First-principles data

Ti<sub>2</sub>N<sub>2</sub>O (Cmc2<sub>1</sub>, orthorhombic); rSCAN; formation energy per atom: -2.1 eV atom⁻¹
IrSn<sub>2</sub> (Fm-3m, cubic), pressure: 2 GPa; SevenNet-l3i5 (machine-learned potential); wavenumber of the lowest-lying optical phonon at the Brillouin zone centre (negative if imaginary): 98.17 cm-1
ordered SnS<sub>0.5</sub>Se<sub>1.5</sub> (P-3m1, trigonal), pressure: 0.5 GPa; PBE+D3(BJ); hole effective mass (harmonic mean over directions): 0.565 m_e
LiNbO3-type InFeO<sub>3</sub> (R3c, rhombohedral); HSE06 (remark: not the ground state); calculated VBM–CBM gap: 3.0 eV
MnFe<sub>2</sub>Co (P-6m2, hexagonal); PBE (remark: doubtful); density of states within about 0.2 eV of the Fermi energy: 1.155 states/eV per atom; mean Fermi speed: 2.923 10⁵ m/s; spin polarization near the Fermi level: -13.40 %; maximum local spin moment: 1.331 μB; isotropically averaged Drude plasma energy: 5.549 eV; bare in-plane plasma frequency ω<sub>p</sub>,ab: 5.728 eV
zinc-blende CdTe (F-43m); PBE; isotropic shear modulus μ (Hill approximation): 13.40 GPa; VRH Young's modulus: 35.67 GPa; energy relative to wurtzite: -4.13 meV atom⁻¹; polycrystalline Poisson's ratio ν (Hill average): 0.331; v<sub>L</sub> (polycrystal): 3.105 km/s [experimental value: shear modulus 13.9 GPa (polycrystal), Young's modulus 36.5 GPa (polycrystal, 298 K, hot-pressed Irtran), Poisson's ratio 0.41 (zincblende), longitudinal speed of sound 3.4 km/s (zincblende, 300 K)]
MnHg<sub>2</sub>TeO<sub>6</sub> (P-1, triclinic); r²SCAN; maximum local spin moment: 4.480 μB
ordered Ta<sub>0.5</sub>Nb<sub>0.5</sub>C (P4/mmm, tetragonal); PET-MAD-S 1.6 (machine-learned potential) (remark: without LO-TO splitting); highest Γ-point phonon frequency: 515 cm-1